Computed values

We ran MACE-MPA-0 (machine-learned potential) on rhombohedral PbSc2HfO6 in R3, #146 (remark: without LO-TO splitting) and found that its highest zone-center phonon frequency is 611 cm-1.
When FeB-type TiSi in Pnma, #62 ((100) biaxial strain, ε = +0.8%) is calculated with HSE06 hybrid DFT (remark: without LO-TO splitting), the highest zone-center phonon frequency is 464 cm-1.
We ran r2SCAN meta-GGA on orthorhombic CaS3 in Aea2, #41 ((001) biaxial strain, ε = -2.25%) (remark: without LO-TO splitting) and found that its highest zone-center phonon frequency is 494 cm-1.
When trigonal Sn6STe5 in P-3m1, #164 is calculated with PET-OMat-S (machine-learned potential) (remark: without LO-TO splitting), the highest zone-center phonon frequency is 182 cm-1.
We ran r2SCAN meta-GGA on hexagonal RbIBr2 in P63/mmc, #194 (remark: without LO-TO splitting) and found that its highest zone-center phonon frequency is 203 cm-1.
We ran SevenNet-0+D3(BJ) (machine-learned potential) on β-GaS in P63/mmc (+2% uniaxial strain along [11-20]) (remark: without LO-TO splitting) and found that its highest zone-center phonon frequency is 328 cm-1. In experiments on unstrained GaS (β, P63/mmc), the highest zone-centre phonon is 360.6 cm⁻¹ (single crystal, 298 K, A1g, highest Raman-active mode, Raman scattering).
When tetragonal SrRhGa in P4/nmm, #129 is calculated with HISS (remark: without LO-TO splitting), the highest zone-center phonon frequency is 241 cm-1.
When tetragonal LaMn2Si2 in I4/mmm, #139 is calculated with DFT (PBEsol) (remark: without LO-TO splitting), the highest zone-center phonon frequency is 386 cm-1.
When β-WB (uniaxial strain ε = -2.4% along [010]) is calculated with DFT (PBEsol) (remark: without LO-TO splitting), the highest zone-center phonon frequency is 646 cm-1.
When tetragonal Nb4Rh in I4/m, #87 is calculated with r2SCAN meta-GGA (remark: without LO-TO splitting), the highest zone-center phonon frequency is 250 cm-1.
When orthorhombic Pb3CdSn2Se6 in Amm2, #38 is calculated with r2SCAN meta-GGA (remark: without LO-TO splitting), the highest zone-center phonon frequency is 156 cm-1.
When cubic TaSTe in F-43m, #216 is calculated with DFT (PBEsol) (remark: without LO-TO splitting), the highest zone-center phonon frequency is 387 cm-1.
We ran DFT (PBEsol) on hexagonal TiCoGe in P63/mmc, #194 (remark: without LO-TO splitting) and found that its highest zone-center phonon frequency is 352 cm-1.
When trigonal Cd3ZnSTe3 in P3m1, #156 is calculated with PET-MAD-S 1.6+D3(BJ) (machine-learned potential) (remark: without LO-TO splitting), the highest zone-center phonon frequency is 273 cm-1.
We ran HSE06 hybrid DFT on cubic SrCaAuSb in F-43m, #216 (remark: without LO-TO splitting) and found that its highest zone-center phonon frequency is 149 cm-1.
When MgSc2O4 in Imma is calculated with HSE06 hybrid DFT (remark: without LO-TO splitting), the highest zone-center phonon frequency is 712 cm-1.
When triclinic Mg6SO3Se2 in P1, #1 ((100) biaxial strain, ε = +1%) is calculated with DFT (PBEsol) (remark: without LO-TO splitting), the highest zone-center phonon frequency is 538 cm-1.
When trigonal Ba3GeSn2O9 in P-3m1, #164 (at the lattice parameters of Ba3PbSn2O9) is calculated with r2SCAN meta-GGA (remark: without LO-TO splitting), the highest zone-center phonon frequency is 640 cm-1.
When BaMgS2 in Cmcm is calculated with DFT (PBEsol) (remark: without LO-TO splitting), the highest zone-center phonon frequency is 407 cm-1.
We ran PET-OMat-S (machine-learned potential) on hexagonal YHfPt4Ga2 in P-6m2, #187 (remark: without LO-TO splitting) and found that its highest zone-center phonon frequency is 205 cm-1.
We ran PET-OMat-S+D3(BJ) (machine-learned potential) on triclinic Ga2IClBr4 in P1, #1 (remark: without LO-TO splitting) and found that its highest zone-center phonon frequency is 252 cm-1.
When tetragonal NaBaSF in P4/nmm, #129 (+3.6% strain along the [001] axis, no transverse cell relaxation) is calculated with r2SCAN meta-GGA (remark: without LO-TO splitting), the highest zone-center phonon frequency is 313 cm-1.
We ran DFT (PBEsol) on monoclinic Cu2CdSiSeTe3 in Cm, #8 (-3% strain along the [100] axis, no transverse cell relaxation) (remark: without LO-TO splitting) and found that its highest zone-center phonon frequency is 380 cm-1.
When cubic GeSi5N8 in F-43m, #216 (uniaxial strain ε = +0.8% along [111]) is calculated with DFT (PBEsol) (remark: without LO-TO splitting), the highest zone-center phonon frequency is 952 cm-1.